First-principles data

| Crystal | Space group | System | Functional | ⁶⁹Ga quadrupole coupling constant [MHz] | Spin density integrated over the atom's Voronoi cell [electrons] |
|---|---|---|---|---|---|
| beta-gallium oxide | C2/m | carbon–germanium complex (C_{O}–Ge_{Ga}), charge 0, spin 1/2, on the Ga site with 4 O at a mean 1.84 Å and the O site with 3 Ga at a mean 1.87 Å, about C1 symmetry, nucleus: Ga with 3 O at 1.85 to 1.90 Å and 1 C at 1.89 Å, 1.89 Å from the atom with the most spin | PBEsol on HSE06 geometries | -35.8 | 0.011 |
| gallium nitride | - | cadmium–manganese complex (Cd_{Ga}–Mn_{Ga}), charge -1, spin 2, about Cs symmetry, nucleus: Ga with 4 N at 1.91 to 1.95 Å, 3.21 Å from the atom with the most spin, mean of 2 alike | r2SCAN on HSE06 geometries | -11.2 | 0.008 |